First-principles data

1. Sn3SiGe3C3 (Cm): MACE-MPA-0 (machine-learned potential) formation enthalpy 0.50 eV/atom
2. AgO4PSr (Cmcm): PBEsol+D3(BJ) (remark: doubtful: it includes the strain energy of another functional's geometry) formation enthalpy -2.18 eV/atom
3. AlMoNi (Imma): r²SCAN formation enthalpy -0.37 eV/atom
4. HgPb3Te4 (C2/m): PBEsol formation enthalpy -0.26 eV/atom
5. Sc2TiAlN (P4/mmm): LDA formation enthalpy -1.22 eV/atom
6. C2Hf4InMg (P-6m2): SCAN+rVV10 (remark: doubtful: it includes the strain energy of another functional's geometry) formation enthalpy -0.69 eV/atom
7. Hf2S2Se4Sn (P3m1): MACE-MPA-0 (machine-learned potential) (remark: doubtful: it includes the strain energy of another functional's geometry) formation enthalpy -1.04 eV/atom
8. AlLaMgY (F-43m): LDA formation enthalpy -0.27 eV/atom
9. N5RuTa2V2 (P3m1): PET-OMAD-S (machine-learned potential) formation enthalpy -0.91 eV/atom
10. LaAl4AgS8 (R3m): LAK (remark: doubtful: it includes the strain energy of another functional's geometry) formation enthalpy -1.33 eV/atom
11. Ta5Rh (P4/mmm): SCAN+rVV10 formation enthalpy -0.21 eV/atom
12. kesterite-type CuLi2PS4: PBEsol formation enthalpy -0.76 eV/atom